DFT results

With DFT-r2SCAN, we obtain for Hg4Sn3PbS4 (P3m1) (remark: doubtful: it relaxed to a cell whose proportions differ from the given one's by over 8%) a cell volume per atom of 27.8 Å3/atom.
With r²SCAN+D3(BJ), we obtain for InYRbCsO4 (No. 10) a cell volume per atom of 16.8 Å3/atom.
Calculations on BiLaSr2O6 (No. 148) with AM05 yield a cell volume per atom of 16.5 Å3/atom.
Calculations on AuGeAs2 (C2/m) (+1% biaxial strain in the (100) plane) with MACE-MPA-0 (machine-learned potential) yield a cell volume per atom of 21.4 Å3/atom.